Computed values

When CuAuCdSnTe4 in #82 is calculated with hybrid DFT (HSE06), the CBM effective mass is 0.04 m_0.
We ran DFT (r2SCAN) on In4P2AsSb in #82 and found that its CBM effective mass is 0.03 m_0.
We ran DFT (r2SCAN) on Cd2Mg2SeS3 in #5 and found that its CBM effective mass is 0.22 m_0.
We ran rVV10 on ScBi3Se4Cl4 in #8 and found that its CBM effective mass is 0.31 m_0.
We ran DFT (LDA) on PbZn3Se3Te in #25 and found that its CBM effective mass is 0.25 m_0.
When GaAl2N2P in P21 is calculated with DFT (LDA) (remark: doubtful), the CBM effective mass is 0.41 m_0.
When In4AlP5 in #44 is calculated with mBEEF (remark: doubtful: the cell isn't fully relaxed), the CBM effective mass is 0.12 m_0.
When Li2BaSe2 in P-3m1 is calculated with DFT-PBEsol, the CBM effective mass is 0.61 m_0.
We ran mTASK on BGa3Al4N8 in #156 and found that its CBM effective mass is 0.26 m_0.
We ran DFT-PBEsol on Zn2HgS3 in #24 (remark: doubtful: the gap is so narrow that the bands may be inverted) and found that its CBM effective mass is 0.10 m_0.
We ran MVS on SrAl2S2Se2 in #66 and found that its CBM effective mass is 0.74 m_0.
When MgCd2Hg2Se5 in I-4m2 is calculated with HISS, the CBM effective mass is 0.11 m_0.